DFT results

r2SCAN meta-GGA gives Hf2Ru3Sb2(01-12) surface (space group R3m, #160) (outermost layer a half-occupied layer of Ru, subsurface 2 Sb, from the bulk band edges) an IP of 4.4 eV.
HSE06 hybrid DFT predicts that the (010) surface of CeB2O4Cl (space group P-1) (ending in Cl over Ce, O and O, from the bulk band edges) has an IP of 7.0 eV.